First-principles data

Within EAM (force field), half-Heusler TiNiPb (space group F-43m) is found to have a bulk elastic modulus of 86 GPa.
Within PET-OMAD-S (machine-learned potential), In7As3Bi4 (space group No. 160) is found to have a bulk elastic modulus of 41 GPa.
Within MACE-MPA-0 (machine-learned potential), Ni3Cu2Ga (space group No. 65) is found to have a bulk elastic modulus of 160 GPa.
Within DFT-r2SCAN, Mo7Ru (space group Im-3m) is found to have a bulk elastic modulus of 276 GPa.
Within DFT-PBEsol, CdSnS (space group No. 11) is found to have a bulk elastic modulus of 33 GPa.
Within PET-OMAD-S+D3(BJ) (machine-learned potential), Hf4IrRh3As4 (space group No. 215) is found to have a bulk elastic modulus of 185 GPa.
Within MACE-MPA-0+D3(BJ) (machine-learned potential), CuSiSbS (space group No. 160) is found to have a bulk elastic modulus of 63 GPa.
Within EAM (force field), Ti2Ta5 (space group I4/mmm) is found to have a bulk elastic modulus of 158 GPa.
Within MACE-MPA-0 (machine-learned potential), VMoGe3As (space group Cm) is found to have a bulk elastic modulus of 128 GPa.
Within PET-OMat-S (machine-learned potential), ZnMg5Se4Te2 (space group No. 156) is found to have a bulk elastic modulus of 41 GPa.
B5PAs2Sb2 (space group No. 119) was studied in DFT-PBEsol, where its bulk elastic modulus equals 129 GPa.
Sr4Te3 (space group No. 166) was studied in MACE-MPA-0+D3(BJ) (machine-learned potential), where its bulk elastic modulus equals 25 GPa.
KLiCdS2 (space group No. 12) was studied in DFT-PBEsol, where its bulk elastic modulus equals 30 GPa.
Within MACE-MPA-0 (machine-learned potential), Ba2ScAuS6 (space group No. 225) is found to have a bulk elastic modulus of 59 GPa.
Within MACE-MPA-0 (machine-learned potential), BaCaTa2O6 (space group No. 123) is found to have a bulk elastic modulus of 175 GPa.
LiNbRhGa (space group No. 216) was studied in DFT-HSE06, where its bulk elastic modulus equals 171 GPa.